We ran r²SCAN on monoclinic TlCuTiSe3 [P21/m] and found that its mean Tl Bader volume is 30.1 Å3, its mean Cu Bader volume is 13.1 Å3, its mean Ti Bader volume is 9.8 Å3 and its mean Se Bader volume is 28.7 Å3.

When triclinic C10H18CuN6S2 [P-1] is calculated with r2SCAN+rVV10, the mean Cu Bader volume is 12.8 Å3, the mean C Bader volume is 8.3 Å3, the mean N Bader volume is 11.9 Å3, the mean H Bader volume is 6.4 Å3 and the mean S Bader volume is 27.2 Å3.

When CuPd2Cl6 [C2/c] is calculated with r2SCAN+U+rVV10, the mean Cu Bader volume is 12.9 Å3, the mean Pd Bader volume is 17.6 Å3 and the mean Cl Bader volume is 25.6 Å3.

We ran r²SCAN on tetragonal La2Ni4IrSb3 [P-4m2] and found that its mean La Bader volume is 21.3 Å3, its mean Ni Bader volume is 14.5 Å3, its mean Ir Bader volume is 22.5 Å3 and its mean Sb Bader volume is 23.3 Å3.

We ran r2SCAN+rVV10 on Ti3O5(OH)2 [C2/m] and found that its mean Ti Bader volume is 7.1 Å3, its mean O Bader volume is 15.2 Å3 and its mean H Bader volume is 2.0 Å3.

We ran r²SCAN on trigonal HfZrCTe [P-3m1] and found that its mean Hf Bader volume is 13.4 Å3, its mean Zr Bader volume is 13.7 Å3, its mean C Bader volume is 15.7 Å3 and its mean Te Bader volume is 28.7 Å3.

When Ag5Zn2In2 [P-1] is calculated with r²SCAN, the mean Ag Bader volume is 18.6 Å3, the mean Zn Bader volume is 14.7 Å3 and the mean In Bader volume is 19.4 Å3.

We ran r²SCAN on triclinic Pd2CuZn9 [P-1] and found that its mean Pd Bader volume is 16.9 Å3, its mean Cu Bader volume is 13.1 Å3 and its mean Zn Bader volume is 13.3 Å3.

When monoclinic Na2Be2F7 [C2/m] is calculated with r²SCAN, the mean Na Bader volume is 8.7 Å3, the mean Be Bader volume is 1.3 Å3 and the mean F Bader volume is 16.6 Å3.

We ran r²SCAN on orthorhombic BiPt3O6 [Cmmm] and found that its mean Bi Bader volume is 16.8 Å3, its mean Pt Bader volume is 15.8 Å3 and its mean O Bader volume is 10.5 Å3.

When hexagonal LaNiSb [P-6m2] is calculated with r²SCAN, the mean La Bader volume is 22.9 Å3, the mean Ni Bader volume is 19.1 Å3 and the mean Sb Bader volume is 29.7 Å3.

We ran r²SCAN on CaSc5In3 [P63/mcm] and found that its mean Ca Bader volume is 14.9 Å3, its mean Sc Bader volume is 15.0 Å3 and its mean In Bader volume is 42.2 Å3.

We ran r²SCAN on rhombohedral Li4MnU3Se8 [R-3m] and found that its mean Li Bader volume is 4.1 Å3, its mean Mn Bader volume is 13.4 Å3, its mean U Bader volume is 21.4 Å3 and its mean Se Bader volume is 34.9 Å3.

We ran r²SCAN on orthorhombic V2MnGe [Ama2] and found that its mean V Bader volume is 11.1 Å3, its mean Mn Bader volume is 12.6 Å3 and its mean Ge Bader volume is 17.3 Å3.

We ran r2SCAN+rVV10 on Na4HgP2 [R-3m] and found that its mean Na Bader volume is 11.0 Å3, its mean Hg Bader volume is 42.3 Å3 and its mean P Bader volume is 46.8 Å3.

When orthorhombic NdZn2 [Imma] is calculated with r²SCAN, the mean Nd Bader volume is 21.9 Å3 and the mean Zn Bader volume is 20.7 Å3.